compound; space group; measured; method; remark; result
KSrTbBr6; P-31c; -; HSE06; 4f levels left out; calculated min. direct gap 5.74 eV
UIClF; R3m; -; HSE06; -; calculated min. direct gap 2.67 eV
C₁₈H₁₈N₈Pd; P-1, No. 2; -; HSE06; -; "calculated min. direct gap 3.27 eV; calculated band gap with SOC 3.26 eV"
SrLuGe4N7; P63mc; -; HSE06; -; "calculated min. direct gap 2.95 eV; calculated band gap with SOC 2.95 eV"
InSc₂CuS₄; Cmcm, No. 63; -; HSE06; -; "calculated min. direct gap 1.07 eV; calculated band gap with SOC 0.75 eV"
Li2Fe2TiO5; P1; -; HSE06; -; calculated min. direct gap 2.10 eV
V₉Se₈; P1, No. 1; -; HSE06; -; calculated min. direct gap 0.93 eV
CuAgSr₂Se₂F₂; P-4m2, No. 115; -; HSE06; -; "calculated min. direct gap 2.19 eV; calculated band gap with SOC 2.13 eV"
Na6ZrO5; I4mm; -; r2SCAN; -; calculated min. direct gap 3.21 eV
NH4CsI2; I41/amd; -; HSE06; -; "calculated min. direct gap 4.74 eV; calculated band gap with SOC 4.40 eV; calculated direct gap E_g,dir with spin-orbit coupling included 4.40 eV"
C3H15Mo3N3S4; P-1; -; r2SCAN+rVV10; -; calculated min. direct gap 0.67 eV
Sr2CuO2F2; I4/mmm; -; r2SCAN; -; calculated min. direct gap 1.40 eV
CsPaOsO6; Imma; -; HSE06; -; calculated min. direct gap 0.95 eV
CdCa₂SrF₈; Pmmm, No. 47; -; HSE06; -; "calculated min. direct gap 7.36 eV; calculated band gap with SOC 7.30 eV"
(C₄H₁₀N₂)(C₆H₆O₂); P-1, No. 2; -; HSE06; -; "calculated min. direct gap 4.18 eV; calculated band gap with SOC 4.15 eV"
Mg₂AgTl₃F₉; C2/m, No. 12; -; HSE06; -; "calculated min. direct gap 1.49 eV; calculated band gap with SOC 1.48 eV"
Li3CuO2F2; Cmmm; -; HSE06; -; "calculated min. direct gap 3.26 eV; calculated band gap with SOC 2.97 eV"
V₃Nb₃Li₄Sb₂O₁₆; Cm, No. 8; -; r2SCAN+U; -; "calculated min. direct gap 0.98 eV; calculated band gap with SOC 0.89 eV"
TiMnBa₂Se₆; P-3m1, No. 164; -; HSE06; -; calculated min. direct gap 0.17 eV
BaAsS₂; C2, No. 5; -; HSE06; -; "calculated min. direct gap 2.59 eV; calculated band gap with SOC 2.11 eV"
silver bismuth ditelluride; R-3m, No. 166; AgBiTe2 (rocksalt (B1), Fm-3m): band gap = 0.3 eV; HSE06; -; "calculated min. direct gap 1.38 eV; calculated band gap with SOC 0.14 eV; calculated direct gap E_g,dir with spin-orbit coupling included 0.51 eV"
MoCu₂Br₆; C2/m, No. 12; -; HSE06; -; calculated min. direct gap 0.19 eV
Na₂CO₃·10H₂O; Cc, No. 9; -; r2SCAN+rVV10; -; calculated min. direct gap 4.98 eV
C₁₄H₁₂N₄PbS₂; Pc, No. 7; -; r2SCAN+rVV10; -; "calculated min. direct gap 3.35 eV; calculated band gap with SOC 3.23 eV"
Th2H2TeSe2; R-3m; -; HSE06; -; "calculated min. direct gap 3.19 eV; calculated band gap with SOC 2.96 eV; calculated direct gap E_g,dir with spin-orbit coupling included 3.07 eV"
Cs6PbCl8; R-3; -; HSE06; -; "calculated min. direct gap 5.45 eV; calculated band gap with SOC 4.61 eV; calculated direct gap E_g,dir with spin-orbit coupling included 4.64 eV"
SnPb₄PoS₄; R3m, No. 160; -; HSE06; -; "calculated min. direct gap 0.54 eV; calculated band gap with SOC 0.00 eV"
Cs2Zn3NpF12; R-3m; -; HSE06; -; calculated min. direct gap 4.10 eV
pyrochlore manganese pyroantimonate; -; -; r2SCAN+U; -; "calculated min. direct gap 0.92 eV; calculated band gap with SOC 0.85 eV"
C6H8BaO10S2; P-1; -; HSE06; -; "calculated min. direct gap 4.38 eV; calculated band gap with SOC 4.33 eV"
Na3Ti2O2(PO4)2F; Fmm2; -; HSE06; -; "calculated min. direct gap 5.66 eV; calculated band gap with SOC 5.27 eV"
nickel ultraphosphate; P2₁/c, No. 14; -; HSE06; -; calculated min. direct gap 6.16 eV